Calculated properties

amorphous Ta72La16Al12 oxide | r²SCAN (remark: a learned potential made the glass) | static relative permittivity ε_r: 18.9
Al₀.₄Hf₀.₃₈Si₀.₂₂O₁.₂₄N₀.₃₇ glass | r²SCAN with HSE06's shift (remark: a learned potential made the glass) | computed Tauc gap energy E_T: 4.34 eV | optical constant n at 633 nm: 1.964
amorphous Ge44Se34Te22 | r²SCAN with HSE06's shift (remark: a learned potential made the glass) | optical constant n at 1550 nm: 3.793
(SiO₂)₀.₇₂₂(Al₂O₃)₀.₁₈₃(TiO₂)₀.₀₉₅ glass | r²SCAN with HSE06's shift (remark: a learned potential made the glass) | computed Tauc gap energy E_T: 4.38 eV | optical constant n at 633 nm: 1.571